Calculated properties

BaCaAg2Te2F2 (P4mm) | DFT-r2SCAN | low-frequency dielectric constant 15.8
TaVMoRu (F-43m) | SCAN | DOS near E_F (about ±0.2 eV) 0.401 states/eV per atom
AuCuAsO4 (I-4) | DFT-r2SCAN | atomic volume 13.1 A^3/atom
K2CdCl2Br2 (I4/mmm) | DFT-PBEsol | ΔE_f -1.56 eV/atom
Cs2Ga2As2O (C2/m) | PBE0 | theoretical E_gap 2.35 eV
CdHg3Zn2Te6 (P3m1) | Stillinger-Weber (force field) | K_0 47 GPa
ZrNi2P2 (I4/mmm) | optB86b-vdW | DOS near E_F (about ±0.2 eV) 0.406 states/eV per atom
Ag2AsS3 (Imm2) | HSEsol (remark: doubtful: it relaxed to a cell whose proportions differ from the given one's by over 8%) | DOS near E_F (about ±0.2 eV) 0.074 states/eV per atom
PSeBr (R3m) | PET-OMat-S+D3(BJ) (machine-learned potential) | atomic volume 23.8 A^3/atom
3R-WS2, +3% shear strain between [1-100] and [11-20] | DD-r²SCANH | theoretical E_gap 1.55 eV [lab value: unstrained WS2 (3R, R3m): optical gap = 2.07 eV]
ZrZnIn (P63/mmc) | DFT-HSE06 | DOS near E_F (about ±0.4 eV) 0.291 states/eV per atom
Ag3TaSe2Te2 (Cmm2) | DFT-PBEsol | theoretical direct band gap 1.766 eV
Al3BN4 (P-43m), at 6 GPa | RS-DDH | theoretical E_gap 5.19 eV
SrMo2Ge2C (P4/mmm) | MACE-MPA-0 (machine-learned potential) | atomic volume 17.3 A^3/atom
PtAl6Ge2 (P-62m) | HISS | DOS near E_F (about ±0.2 eV) 0.216 states/eV per atom
AgTlGeF6 (P312) | DD-r²SCANH | theoretical E_gap 7.73 eV
InAlAsSb (Pmm2) | PBEsol+D3 (remark: doubtful: the gap is so narrow that the bands may be crossed or inverted) | theoretical direct band gap 0.113 eV
Co4Pt2Ni2AlSi3 (Fmm2) | PET-OMat-S (machine-learned potential) | atomic volume 13.4 A^3/atom
WN2 (P-6m2), +1.2% biaxial strain in the (10-10) plane | DFT-HSE06 | theoretical direct band gap 1.867 eV
MnAuNi (I4mm) | DFT-r2SCAN (remark: not the ground state; without LO-TO splitting) | highest Γ-point phonon frequency 226 1/cm
Y2CuAl (P4/mmm) | DFT-PBEsol | Debye temperature (elastic) 327.2 K
BeCd4SeTe4 (R3m) | DFT-PBEsol | atomic volume 30.5 A^3/atom
AuAsTe4 (C2/m), -1.5% uniaxial strain along [100] | DFT-PBEsol | atomic volume 26.0 A^3/atom
ordered In0.5Ga0.5Sb (P4/nmm) | DFT-HSE06 | atomic volume 26.0 A^3/atom
CdZn3Se4 (P-43m) | DFT (LDA) | ΔE_f -0.55 eV/atom
HfIrPtAu (Pmmm) | DFT-HSE06 | Debye temperature (elastic) 313.7 K
Ga5AlSb6 (R3) | MACE-MPA-0 (machine-learned potential) | Hill-averaged shear modulus G_H 26.33 GPa | polycrystalline Young's modulus (Hill) 67.26 GPa | elastic stiffness c11 86.71 GPa | elastic stiffness c12 36.51 GPa | elastic stiffness c13 26.19 GPa | elastic stiffness c33 102.3 GPa
Cd2Zn3S2Te3 (R3m), +0.8% biaxial strain in the (0001) plane | DFT-r2SCAN | theoretical direct band gap 0.559 eV
BaGeP2S8 (C2/m) | DFT-r2SCAN | theoretical E_gap 0.00 eV
LaGe2 (R-3m) | DFT-PBEsol | DOS near E_F (about ±0.2 eV) 0.596 states/eV per atom | Fermi-surface average of v_F 4.509 10⁵ m/s | isotropically averaged Drude plasma energy 3.868 eV | bare in-plane plasma frequency ω_p,ab 4.233 eV | ω_p ∥ c 3.009 eV | directionally averaged resistivity–mean free path product 16.18 10⁻¹⁶ Ω m²
HgZn4SSe4 (R3m) | DFT-HSE06 | lowest zone-centre optic mode frequency (negative when imaginary) 25.88 1/cm
InAl5N4As2 (R3) | DFT-PBEsol | atomic volume 15.8 A^3/atom